| Formula | Space group | Theory | Remark | Result |
|---|---|---|---|---|
| hexagonal KW19N30(0001) surface | P-6 | r2SCAN | - | work function Φ 2.67 eV |
| tetragonal LiGdHg16Be2Se20 | P-4 | HSEsol | - | computed band-gap energy 0.76 eV |
| Ba3Mo2O9 | P63/mmc | r2SCAN+U | - | ΔHf -2.65 eV/atom |
| rhombohedral Sr3LaAl8Th4O24(21-31) surface | R32 | r2SCAN+U | - | E_surf 1.33 J/m^2 |
| B2 ScPt | Pm-3m | revTPSS | - | mass per unit volume 11.42 g/cm³; density of states at the Fermi level 0.61 per eV per atom |
| tetragonal ordered UGe0.5Si2.5 | I4/mmm | PBEsol | - | ΔHf -0.41 eV/atom |
| orthorhombic Pd2AlO6 | Cmmm | r2SCAN | - | mass per unit volume 6.14 g/cm³; formation energy with respect to competing phases 107 meV per atom; cohesive energy Ec 4.32 eV/atom; density of states at the Fermi level 0.40 per eV per atom |
| tetragonal Zr2VAl3 | P4/mmm | r2SCAN | - | compression modulus 110 GPa |
| orthorhombic HfZr11Si6 | Fmm2 | r2SCAN | - | ΔHf -0.82 eV/atom |
| triclinic Mo2Sn30Ge15Si15Bi2 | P1 | r2SCAN | - | shear elastic modulus 24 GPa; Young's modulus 64 GPa |
| orthorhombic CoRuAlSi | Pmma | r2SCAN | - | ΔHf -0.62 eV/atom |
| rhombohedral BaPbS2 | R-3m | a search for surface states (r2SCAN+rVV10) | may differ on a face or cut of like energy | computed energy depth to which empty surface states extend into the bandgap 0.00 eV; computed energy by which filled surface states extend into the bandgap 0.00 eV; computed total extent of surface states into the band gap 0.00 eV |